DFT results

clean m-HfO$_{2}$($\bar{1}$11), surface Hf atom (bonded to 6 O, and to C of the adsorbate; 0.9 Å below the adsorbate-free surface's top heavy atom) beside intact adsorbed AlMe2(OiPr), adsorbed at an areal density of 0.76/nm² / HSE06 ΔSCF on r²SCAN+rVV10 geometries (remark: its lab check passed, but had no case like this; less sure for a transition metal in a compound) / Hf 4f7/2 relative binding energy (substrate line set to zero) 0.23 eV